First-principles data

According to DFT-LDA, rhombohedral aluminum carbide [No. 166] (uniaxial strain ε = +0.75% along [0001]) has a theoretical smallest direct gap of 1.989 eV.